Simulation summary

| Crystal | Symmetry | Functional | Volume-normalized absorption cross section of a small nanosphere in water (400–700 nm) [μm²/μm³] | Volume-normalized absorption cross section of a small nanosphere in water (700–1350 nm) [μm²/μm³] |
|---|---|---|---|---|
| Ti2Cu3Si | P63/mmc | r²SCAN | 16 | 5.5 |
| La5Zn2Sn5 | C2/m | r²SCAN | 15 | 5.5 |
| YInGaSn | Pmmm | r²SCAN | 11 | 3.4 |
| Sr2Pt3AgSb4 | P-4m2 | r²SCAN | 22 | 7.0 |
| SrPt | Pnma | r²SCAN | 16 | 5.0 |
| Zr2SnSb3 | P-4m2 | r²SCAN | 9.2 | 4.2 |
| ZrTi2Ir2In3 | Amm2 | r²SCAN | 12 | 3.3 |
| AmZnSbO | P4/nmm | r²SCAN | 7.2 | 11 |
| LaAgGa | C2/m | r²SCAN | 21 | 6.1 |
| Sc6RuTe2 | P-62m | r²SCAN | 17 | 6.2 |
| HfVCAs | P63mc | r²SCAN | 14 | 4.8 |
| Pd5ZnAl2 | Pbam | r²SCAN | 19 | 3.6 |
| CaPtP | I41md | r²SCAN | 20 | 12 |
| YPd6Ga4 | P-6m2 | r²SCAN | 18 | 5.6 |
| HgGeSb2 | I-42d | r2SCAN+rVV10 | 11 | 4.9 |
| Zn3In4 | P6/mmm | r²SCAN | 4.2 | 1.2 |
| MgTi2 | I4/mmm | r²SCAN | 12 | 3.8 |
| Y2RuAu | P4/mmm | r²SCAN | 20 | 6.8 |
| CaPt2O6 | P-31m | r²SCAN | 5.5 | 9.4 |
| TiRhPt | P63/mmc | r²SCAN | 7.7 | 3.4 |
| VFe6Ge | P4/mmm | r²SCAN | 12 | 4.2 |
| Zr2ZnB2 | Cmmm | r²SCAN | 12 | 5.5 |
| Fe5B2P | I4/mcm | r²SCAN | 17 | 5.5 |
| Ca2Pd2GaAl | Ibam | r²SCAN | 34 | 2.9 |
| Sc2IrPd3Ge4 | P-4m2 | r²SCAN | 17 | 5.0 |
| HfPd9Al2 | P4/mmm | r²SCAN | 12 | 4.6 |
| Zr2Pd2Al | P4/mbm | r²SCAN | 14 | 4.3 |
| V6CoPd | Pm-3 | r²SCAN | 11 | 2.4 |
| TiCoRuZn | P4mm | r²SCAN | 8.6 | 4.2 |
| GaTi8N4 | I4/m | r²SCAN | 15 | 5.5 |
| CoGe4 | I4/mmm | r²SCAN | 9.5 | 4.4 |
| NiGe | P4/nmm | r²SCAN | 12 | 4.9 |